GGA-PBEsol run on LiScTe4 (space group P21/c), +1.5% shear strain between [010] and [001] finished: E_strain = 0.230 meV atom⁻¹, stress in shear = 0.194 GPa
r²SCAN run on InZnSiN3 (space group Cc), biaxially strained by +2.4% in the (001) plane finished: E_strain = 14.63 meV atom⁻¹, average in-plane normal stress (+ tensile, − compressive) = 8.101 GPa